Computed values

Cu6SnWS8 (space group F-43m) | MACE-MPA-0 (machine-learned potential) | lowest optical phonon at the zone centre (negative if imaginary): 55.96 cm⁻¹
calcium ferrite-type CaAl2O4 (space group Pnma), at 4 GPa | HSE06 hybrid DFT | electron effective mass: 0.80 m_e
MgZrPd2 (space group Fm-3m) | HSE03 | volume: 17.3 Å³/atom
Al3In2N2Sb3 (space group Cm) | PET-OMat-S (machine-learned potential) | formation energy: -0.15 eV/atom